Computed values

tetragonal ordered Hf$_{0.5}$Zr$_{1.5}$Se [P4mm] | r²SCAN | magnetic moment per atom: 0.00 Bohr magnetons per atom
monoclinic Y$_3$TaN$_4$ [C2/c] | r²SCAN | magnetic moment per atom: 0.00 Bohr magnetons per atom